First-principles data

ordered Hf0.5Ti0.5S2 [P-3m1, No. 164] was studied in r2SCAN+D3(BJ), where its lattice constant a equals 3.523 Å, its lattice constant c equals 11.53 Å, its density equals 4.749 g/cm³, its mean distance to the nearest neighbour equals 2.479 Å, its shortest distance from Hf to its first shell of neighbours equals 2.513 Å and its longest distance from Hf to its first shell of neighbours equals 2.513 Å.